Simulation summary

formula  theory  result
vertical CdCl2/SnSb2Te4 heterostructure of monolayers  HSE06 with r2SCAN's spin-orbit shift  calculated energy gap of SnSb2Te4 0.585 eV; calculated energy gap of CdCl2 5.39 eV
vertical GeI2/PdS2 heterostructure of monolayers  HSE06 with r2SCAN's spin-orbit shift  calculated energy gap of PdS2 2.21 eV; calculated energy gap of GeI2 2.66 eV
PbI2 on PtSSe  HSE06 with r2SCAN's spin-orbit shift  calculated energy gap of PtSSe 2.11 eV; calculated energy gap of PbI2 2.54 eV
vertical CdI2/GeSe heterostructure of monolayers  HSE06 with r2SCAN's spin-orbit shift  calculated energy gap of GeSe 1.82 eV; calculated energy gap of CdI2 3.12 eV
vertical BiITe/PbFI heterostructure of monolayers  HSE06 with r2SCAN's spin-orbit shift  calculated energy gap of PbFI 2.77 eV; calculated energy gap of BiITe 1.17 eV
vertical Mo0.5W0.5Se2/HfSSe heterostructure of monolayers  HSE06 with r2SCAN's spin-orbit shift  calculated energy gap of HfSSe 1.41 eV; calculated energy gap of Mo0.5W0.5Se2 1.76 eV
vertical WTeS/Mo0.25W0.75Te2 heterostructure of monolayers  HSE06 with r2SCAN's spin-orbit shift  calculated energy gap of Mo0.25W0.75Te2 1.22 eV; calculated energy gap of WTeS 1.65 eV
vertical MgI2/PdSe2 heterostructure of monolayers  HSE06 with r2SCAN's spin-orbit shift  calculated energy gap of PdSe2 2.25 eV; calculated energy gap of MgI2 4.25 eV